ZrSe2 monolayer supported on a polar α-In2Se3-like Al2Se3 monolayer, 1×1 on 1×1 cells, the polar layer strained to fit, the polar layer's dipole towards ZrSe2, which lies on its fourfold side
functional: optB86b-vdW
remark: not checked against measurements; rough, as the gap is nearly or fully closed; sensitive to the choice of valence shells
interlayer binding energy: 21.78 meV/Å²
vertical distance between the nearest atomic planes of adjacent layers: 3.090 Å

5-layer stack of InSe in AbbA BccB CaaC AbbA CaaC stacking, sites lettered from the bottom, anions in capitals
functional: r²SCAN+rVV10
remark: not checked against measurements
binding energy per pair of adjacent layers: 14.89 meV/Å²
electrostatic potential step Δφ across the slab (vacuum above minus below): -0.8 mV
2D sheet polarization normal to the plane (positive toward the top): -0.007 pC/m

bilayer of GaSe-type In2SeTe (Se-In-In-Te from the bottom) on GaSe-type In2SeTe (Te-In-In-Se from the bottom) sliding from AbbA BaaB to AbbA CbbC stacking, sites lettered from the bottom, anions in capitals
functional: optB86b-vdW
remark: not checked against measurements; sensitive to the choice of valence shells
interlayer binding energy (in AbbA CbbC stacking): 19.53 meV/Å²
interlayer slip barrier out of AbbA CbbC stacking: 35.97 meV per unit cell
sliding barrier per area (out of AbbA CbbC stacking): 2.390 meV/Å²
ΔE_slide out of AbbA BaaB stacking: 18.16 meV per unit cell
peak interlayer shear stress (out of AbbA CbbC stacking): 485 MPa

SnSSe over ZrSe2 (S, Sn and Se planes from the bottom up) under AbC AbC-to-AbC BcA sliding, sites lettered from the bottom, anions in capitals, strained to a common lattice
functional: rev-vdW-DF2
remark: not checked against measurements; rough, as the gap is nearly or fully closed; sensitive to the choice of valence shells
interlayer binding energy, AbC AbC stacking: 19.47 meV/Å²
interlayer sliding barrier out of the AbC AbC stacking: 34.73 meV per unit cell
sliding barrier per unit area out of AbC AbC stacking: 2.832 meV/Å²
sliding barrier relative to AbC BcA stacking: 6.28 meV per unit cell
maximum interlayer shear stress for sliding out of AbC AbC stacking: 536 MPa

WS2 with 4 layers stacked AbA, CaC, AcA, CaC from the bottom up, sites lettered from the bottom, anions in capitals
functional: optB86b-vdW
remark: not checked against measurements; this method probably binds layers somewhat too strongly
binding energy per pair of adjacent layers: 25.26 meV/Å²

a bilayer of GaSe-type GaInTe2 (Te-In-Ga-Te from the bottom) on GaSe-type GaInTe2 (Te-Ga-In-Te from the bottom) sliding from AbbA BccB to AbbA CaaC stacking, sites lettered from the bottom, anions in capitals
functional: rev-vdW-DF2
remark: not checked against measurements; sensitive to the choice of valence shells
interlayer binding energy: 15.92 meV/Å²
energy barrier to lateral sliding of the layers: 21.32 meV per unit cell
sliding barrier per area ΔE/A: 1.393 meV/Å²
maximum interfacial shear stress between the sliding layers: 292 MPa

a 5-layer stack of GaSe in AbbA CaaC AbbA CaaC AbbA stacking, sites lettered from the bottom, anions in capitals
functional: rev-vdW-DF2
remark: not checked against measurements; sensitive to the choice of valence shells
binding energy per pair of adjacent layers: 15.65 meV/Å²

monolayer MoS2 on a polar monolayer of α-In2Se3-type Ga2S3, 2×2 on √3×√3 cells, rotated by 30°, the polar layer strained to fit, the polar layer's dipole away from MoS2, which lies on its sixfold side
functional: optB86b-vdW
remark: not checked against measurements; this method probably binds layers somewhat too strongly
interlayer binding energy: 18.93 meV/Å²